Calculations on CaMgSnF6 (P312) with r2SCAN + SOC yield a magnitude of the valence-band spin splitting of 1 meV and a conduction-band spin splitting Δ$_{c}$ of 0.00 meV.